DFT results

Task: estimate the DFT (r2SCAN) result for Cu$_{2}$HgGeSTe$_{3}$ (Cm).
Answer: min. internuclear distance 2.279 angstrom

Q: What does optB86b-vdW give for the (1 1 0) surface of gold silver antimonide (AuAgSb) (F$\bar{4}$3m) (film 18.2 angstroms in thickness)?
A: The average DOS within approximately ±0.2 eV of the Fermi level is 0.396 states/eV per atom.